Simulation summary

Formula & Symmetry & Method & Electronic density of states at the Fermi level N(E$_{F}$) [per eV per atom] \\
\hline
BaY(BO3)2 & R-3 & r²SCAN & 0.56 \\
Y10B2Br15 & P-1 & r²SCAN+rVV10 & 0.31 \\
La$_{6}$ZnGa & I4/mmm & r²SCAN & 0.72 \\
Ba$_{2}$Pd$_{3}$Bi$_{5}$ & Ibam & r²SCAN+rVV10 & 0.42 \\
Li$_{2}$SrAg$_{2}$Sb$_{2}$ & R$\bar{3}$m & r²SCAN & 0.078 \\
TaNi$_{9}$Si$_{2}$ & P4/mmm & r²SCAN & 0.30 \\
Mn$_{3}$TeS$_{8}$ & R$\bar{3}$m & r²SCAN+rVV10 & 0.23 \\
NiRhPd & I4mm & r²SCAN & 0.90 \\
Ba4RhO & Cmcm & r²SCAN & 0.50 \\
La$_{4}$PdGe & Pmmn & r²SCAN & 0.95 \\
CsCl-type TmCd & - & r²SCAN & 0.67 \\
LaCoNb$_{2}$N$_{4}$ & Cmcm & r²SCAN & 0.17 \\